crystal  space group  system  method  remark  result  experiment
HfZrTa4Mo2C6  Pm  +1.5% biaxial strain in the (010) plane  HSE06  -  atomic volume 12.6 Å^3/atom  -
hexagonal CaAuP  P-6m2  -  PBEsol  -  average DOS within approximately ±0.2 eV of the Fermi level 0.249 states/eV per atom  -
tetragonal Cs2PtCl4IBr  I4mm  -  MACE-MPA-0 (machine-learned potential)  -  arithmetic mean of the Voigt and Reuss shear moduli 5.09 GPa; E_VRH 12.58 GPa; elastic constant C11 19.37 GPa; elastic constant C12 5.91 GPa; elastic constant C13 4.09 GPa; elastic constant C33 9.53 GPa  -
BeHgPbSe4  I-4  -  r2SCAN  -  bulk modulus B0 36 GPa  -
PbCdSn2Se4  P2/m  -  PBEsol  -  arithmetic mean of the Voigt and Reuss shear moduli 24.94 GPa; E_VRH 65.40 GPa; Voigt-Reuss-Hill Poisson ratio ν_VRH 0.311; longitudinal wave velocity of the polycrystalline aggregate 3.608 km/s; transverse wave speed cT in a polycrystalline solid 1.889 km/s; elastic Debye temperature θD 212.6 K  -
monoclinic Sc4As2Se3  C2/m  +1.5% uniaxial strain along [010]  PBEsol  -  atomic volume 22.2 Å^3/atom  -
Ag2Li2TiS4  Cm  -  PBEsol  -  density 3.663 g/cm³; mean nearest-neighbour (NN) spacing 2.366 Å; lattice parameter a 10.67 Å; unit-cell parameter b 8.338 Å; length of lattice vector c 8.271 Å; conventional-cell β 90.00 °  -
monoclinic Bi3SbO2S4  Cm  at 1.5 GPa  LDA  -  electron effective mass 0.26 mₑ  -
La2Pd4Pt2Si  C2/m  -  PET-OMat-S (machine-learned potential)  -  atomic volume 19.0 Å^3/atom  -
orthorhombic Ba2CuO3  Immm  +3.6% biaxial strain in the (001) plane  r2SCAN  -  theoretical energy band gap 0.00 eV  -
hexagonal Ta4Co3  P6/mmm  -  HSEsol  -  average DOS within approximately ±0.2 eV of the Fermi level 0.493 states/eV per atom  -
trigonal VW3Se7Te  P3m1  -  r2SCAN+D3(BJ)  -  ΔEf -0.60 eV/atom  -
C4O2Se4  P21/c  at 1.5 GPa  r2SCAN+D3(BJ)  -  theoretical energy band gap 2.55 eV  -
hexagonal PtBi  P63/mmc  on the lattice of PtSb  PET-OMat-S (machine-learned potential)  -  bulk modulus B0 163 GPa  -
tetragonal Ta4TiCrFe2  P4/mmm  -  r2SCAN  doubtful  atomic volume 15.1 Å^3/atom  -
monoclinic Mo3Ni2AgAl15  Cm  -  r2SCAN  -  average DOS within approximately ±0.4 eV of the Fermi level 0.460 states/eV per atom  -
Na2GaH5  P4/mmm  on the lattice of Na2AlH5  AM05  -  electron effective mass 0.38 mₑ  -
GeSi4C4Sn  I-4  -  PBEsol  -  elastic Debye temperature θD 730.1 K  -
orthorhombic MnBAsO  Pmc21  at 12 GPa  HSE06  -  theoretical energy band gap 0.00 eV  -
tetragonal MgNi6Ga  P4/mmm  -  HSE06  -  elastic constant C13 130.4 GPa; elastic constant C33 205.1 GPa; elastic constant C44 114.8 GPa; maximum local spin moment 0.628 Bohr magnetons; Voigt-Reuss-Hill Poisson ratio ν_VRH 0.307; longitudinal wave velocity of the polycrystalline aggregate 5.518 km/s  -
monoclinic NiIr2Cu21  P2/m  -  r2SCAN  -  ΔEf 0.05 eV/atom  -
trigonal CoCu3Al6  P3m1  -0.5% uniaxial strain along [1-100]  MACE-MPA-0 (machine-learned potential)  -  E_strain 0.191 meV/atom; uniaxial stress σ (positive in tension) -0.854 GPa  -
NbIrCo2  Amm2  +1% uniaxial strain along [010]  r2SCAN  -  atomic volume 13.0 Å^3/atom  -
double perovskite Pb2FeMoO6  -  -  LDA (VWN)  -  magnetization M 0.40 μ_B/atom  -
cubic CrZn12  Im-3  -  PBEsol  not the ground state  minimum optical phonon frequency ω_min at the Γ point (imaginary modes negative) 52.01 cm⁻¹  -
tetragonal Cr4Mg  I4/m  -  r2SCAN  doubtful: the reference from which the result counts may be unsound  ΔEf 0.57 eV/atom  -
tetragonal LiLa2AuO2Te2  P-4m2  on the lattice of LiLa2AuO2Se2  HSE06  -  electron effective mass 0.33 mₑ  -
GaAlBP3  Imm2  on the lattice of InAlBP3  r2SCAN  -  hole effective mass (harmonic mean over directions) 0.276 mₑ  -
monoclinic C6H6S6  P21/c  +2.4% uniaxial strain along [010], other dimensions held  HSE06+D3  doubtful: a control may not isolate what it is meant to, or may not be quite as described  theoretical energy band gap 3.56 eV  -
cubic TaNiCo4  F-43m  -  MACE-MPA-0 (machine-learned potential)  -  arithmetic mean of the Voigt and Reuss shear moduli 93.68 GPa; E_VRH 250.2 GPa; elastic constant C11 370.1 GPa; elastic constant C12 194.4 GPa; elastic constant C44 97.81 GPa; Voigt-Reuss-Hill Poisson ratio ν_VRH 0.335  -
rhombohedral Bi2Te3  -  +1.6% uniaxial strain along [0001]  rVV10  -  theoretical direct gap Eg,dir 0.299 eV  unstrained Bi2Te3 (R-3m): smallest direct gap = 0.18 eV
hexagonal BaAl2Ga2O7  P63/m  at 4.5 GPa  RS-DDH  -  theoretical energy band gap 7.25 eV  -